DFT results

| compound | case | method | total germanium spin population [electrons] | total magnesium spin population [electrons] | total oxygen spin population [electrons] |
|---|---|---|---|---|---|
| alpha-quartz GeO2 | point defect Mg_Ge, -1 charge state, S = 1/2, symmetry close to C2 | PBEsol on HSE06 geometries | -0.01 | -0.01 | 1.01 |